First-principles data

[SCAN] TiTaCo6 in No. 123 (remark: doubtful: it includes the strain energy of another functional's geometry): formation energy per atom = -0.1 eV/atom
[PBE+SOC] SnGe11 in P3m1 (remark: doubtful: it includes the strain energy of another functional's geometry): formation energy per atom = 0.1 eV/atom
[DFT (PBE)] Ca2HfZrO6 in No. 123: formation energy per atom = -3.1 eV/atom
[revPBE] PbSe in No. 216 (remark: doubtful: it includes the strain energy of another functional's geometry): formation energy per atom = -0.4 eV/atom [lab value: PbSe (Fm-3m): formation enthalpy -0.516 eV/atom (298.15 K, recalculated from 473-573 K data, electrochemical cell)]
[MS2] BaAlSiH in No. 156 (remark: doubtful: it includes the strain energy of another functional's geometry): formation energy per atom = -0.5 eV/atom
[PET-MAD-S 1.6 (machine-learned potential)] TiMoN2 in No. 187: formation energy per atom = -1.1 eV/atom
[DFT-LDA] AgPO2H2 in No. 12 (remark: doubtful: it includes the strain energy of another functional's geometry): formation energy per atom = -0.8 eV/atom
[DFT (PBEsol)] YGaAl2N4 in P2/m: formation energy per atom = -1.0 eV/atom
[MACE-MPA-0 (machine-learned potential)] Ta2V2CN3 in P3m1: formation energy per atom = -0.9 eV/atom
[DFT-LDA] TaHf3Se2Te6 in No. 156 (remark: doubtful: it includes the strain energy of another functional's geometry): formation energy per atom = -0.7 eV/atom
[PBE+D3] MgSiN2 in No. 160: formation energy per atom = -0.9 eV/atom
[DFT (PBE)] CsRbLu2Se4 in No. 2, P-1 ordered phase: formation energy per atom = -1.7 eV/atom